formula, space group, system, functional, lowest optical phonon frequency at Γ (imaginary shown as negative) [cm-1]
carbon diselenide (CSe2), "P4_2/mnm, #136", under 1 GPa, r2SCAN+D3(BJ), 42.62
magnesium cadmium zinc sulfide MgCd2ZnS4, "P-42m, #111", -, AM05, 48.78
rubidium silver copper telluride Rb2AgCuTe2, "P-6m2, #187", -, SevenNet-0 (machine-learned potential), 28.15
molybdenum tungsten nitride Mo2WN, "P6_3/mmc, #194", -, PET-OMat-S (machine-learned potential), -63.83
Al2Cu2PtIrTi2, "P-4m2, #115", -, PET-OMat-S (machine-learned potential), 49.32
Sn5C3Ge2, "P3m1, #156", -, PET-MAD-S 1.6 (machine-learned potential), 35.67
Cd2Li2PSb, "R3m, #160", -, r²SCAN, 49.99
intermetallic Sc4IrAu2Zn, "R-3m, #166", -, PET-OMAD-S (machine-learned potential), 50.77